{"formula": "Al2 Pt3 Sr1(11-21) surface", "sg": "#191", "case": "terminated by a half-occupied layer of Pt, with SrPt2Al2 beneath", "xc": "r²SCAN", "specific surface energy [J m-2]": 1.38}
{"formula": "Ba5 Bi2 O11(0 0 1) surface", "sg": "#5", "case": "terminated by a half-occupied layer of O, with Ba, O and 2 O beneath, from the bulk band edges", "xc": "HSE06", "electron affinity [eV]": 1.32}